First-principles data

formula, symmetry, system, method, remark, E_strain [meV atom⁻¹], mean in-plane stress σ∥ (positive = tensile) [GPa]
Sn3Si5, "R3m, #160", "+2.4% biaxial strain in the (0001) plane, other dimensions held", MACE-MPA-0 (machine-learned potential), -, 13.81, 3.355
RuNb3N4, "P3m1, #156", -0.75% biaxial strain in the (0001) plane, MACE-MPA-0 (machine-learned potential), doubtful: it relaxed to a cell whose proportions differ from the given one's by over 8%, 1.069, -2.167